Calculations on one W atom on free-standing monolayer 1H-MoS2 with two neighbouring S vacancies in the upper face (at the transition state for passing through) with r2SCAN+rVV10 yield a height above the mid-plane of the sheet of -2.00 Å, a W Bader charge of 1.08 e, a Hirshfeld spin population of W, N↑ − N↓ of 0.88 μ_B, a total magnetic moment of 2 μ_B, a shortest tungsten–sulfur distance of 2.22 Å and a shortest tungsten–molybdenum distance of 2.32 Å.
With PBE0-D3(BJ)//ωB97X-D3(BJ), we obtain for the gas-phase reaction Ru(cyclo[CHCHCHCHN])(EtCp) + Si(NH2)4 → Ru(EtCp)(NH2) + Si(NH2)3(cyclo[NCHCHCHCH]) (second reactant: a molecular model of an amino group; surface modeled: silicon nitride) (remark: not checked against measurements) a H(TS) − ΣH(isolated starting reactants) at 298 K for step 2 of 2 on the singlet path of 88.5 kJ/mol.
With r2SCAN+rVV10, we obtain for polar Pca2₁ Hf$_{0.5}$Zr$_{0.5}$O$_2$ with cation-site fractions of 12.5% Lu and 12.5% Nb (σ = 0, one Hf$_{12}$Zr$_{12}$Lu$_4$Nb$_4$O$_{64}$ SQS supercell, coherent polarization reversal with polar/spacer layer exchange) (remark: this method missed its lab check; another path to the same state is lower; real films switch at far lower fields) an E$_c$,int from the path's maximum slope, forward direction of 13.2 MV/cm and an intrinsic coercive field for backward switching, from the steepest slope of the energy path of 13.7 MV/cm.
With r²SCAN, we obtain for an O atom (bonded to 1 In and 2 Ga at 1.83 to 2.24 Å) in non-crystalline InGaZnO$_4$ (quenched, defect-free, sample ID 8) (remark: such values missed their lab check; a learned potential made the glass) a nuclear quadrupole coupling constant C_Q of ¹⁷O of 4.66 MHz and an asymmetry parameter of the nuclear quadrupole interaction of 0.32.